compound	system	functional	remark	result
chd adsorbed on Si-terminated Mo3Si(110)	chd: 1,3-cyclohexadiene	r2SCAN+rVV10//rev-vdW-DF2	the same calculation in rev-vdW-DF2 missed its lab check on binding energies	ΔG_ads (harmonic approximation, 200 °C, 10 Pa) -0.12 eV; ΔG_ads (harmonic approximation, 300 °C, 10 Pa) 0.17 eV; ΔG_ads (harmonic approximation, 400 °C, 10 Pa) 0.45 eV
clean Cu(111) surface	reaction Hf(OtBu)4 → C16H35HfO4* + H* (by C-H scission; Hf(OtBu)4 = tetrakis(tert-butoxo)hafnium) at a full inhibitor layer of acetic acid (bound by AcOH → C2H3O2* + ½ H2; 6.7 per nm²), less one molecule per cell,, surface cell area 1.48 nm², p = 10 Pa	transition-state theory on r2SCAN+rVV10	not checked against measurements; assumes that the H is carried off; the inhibitors move aside, over an unknown barrier; with estimated vibrations	log10 of the net rate per site in s⁻¹ at 150 °C, for this reaction in the absence of competing ones -17.1; log10 of the net rate per site in s⁻¹ at 250 °C, for this reaction in the absence of competing ones -14.9; log10 of the net rate per site in s⁻¹ at 350 °C, for this reaction in the absence of competing ones -13.4
Langmuir–Hinshelwood step AlF(a) + H(a) → Al(a) + HF(a) on the (110) face of Mo	-	optB88-vdW//rev-vdW-DF2	the same calculation in rev-vdW-DF2 missed its lab check	ΔE‡ from the separately adsorbed reactants 2.45 eV
amorphous SiO2 with 4.1 OH per nm²	reaction O-H* + Ti(NMe2)4 → O-Ti(NMe2)3* + HNMe2 (Ti(NMe2)4 = tetrakis(dimethylamido)titanium), 1.45 nm² cell, gas at 10 Pa	transition-state theory on ωB97M-V//r2SCAN+rVV10	r2SCAN+rVV10 missed its lab check on sticking probabilities; a higher saddle may lie on the way; an unconfirmed saddle; one patch of a glass that a learned potential made; the saddle may be that of another motion; the slab has a lower form; with estimated vibrations	log10 of the net rate per site in s⁻¹ at 150 °C, for this reaction in the absence of competing ones 4.2; log10 of the net rate per site in s⁻¹ at 250 °C, for this reaction in the absence of competing ones 4.2; log10 of the net rate per site in s⁻¹ at 350 °C, for this reaction in the absence of competing ones 3.4; log10 of the net rate per site in s⁻¹ at 450 °C, for this reaction in the absence of competing ones 2.1